DFT results

| Compound | Space group | Case | Theory | Remark | Result |
|---|---|---|---|---|---|
| barium antimonate | P-31m | - | DFT (r2SCAN) | - | κph,a (300 K, r2SCAN BTE) 10.53 W/m·K; lattice contribution to the thermal conductivity along b at 300 K (Boltzmann transport, r2SCAN meta-GGA) 10.53 W/m·K; c-axis κ_lat at 300 K from first-principles Boltzmann transport (r²SCAN) 4.03 W/m·K; phonon mean free path at 50% cumulative lattice thermal conductivity at 300 K (BTE, r2SCAN) 24.7 nm; mean κ_lat at 300 K with no phonon–isotope scattering (r2SCAN phonon BTE) 8.43 W/m·K; proportion of heat-carrying phonon scattering due to four-phonon interactions in an r2SCAN BTE calculation at 300 K 6.7 % |
| RbSm(CO3)2 | C2/c | - | hybrid DFT (HSE06) | 4f levels left out | calculated direct gap Eg^dir 6.17 eV |
| Y4MnSe7 | Cm | - | hybrid DFT (HSE06) | - | calculated energy band gap 1.39 eV |
| AsHoOZn | P4/nmm | - | r2SCAN+rVV10 | - | volume 16.7 Å^3/atom |
| AgMn2O8P2 | P-1 | - | r2SCAN+U | - | volume 12.6 Å^3/atom |
| Si5O(PO4)6 | R-3 | (01-12) surface | r2SCAN+rVV10 | - | surface formation energy 1.59 J m-2 |
| AgCuGaInTe4 | I-4 | - | strained cells' levels (r2SCAN, without spin-orbit coupling) | - | hole deformation potential Ξh 2.4 eV |
| Cd5S4Se | I-4 | temperature: 600, bands: hse06, carriers: holes, doping: 19 | phonons at Γ and the response to a field (r2SCAN+rVV10) | - | static relative permittivity supplied to AMSET 9.1; effective energy of the polar optical phonons 34 meV |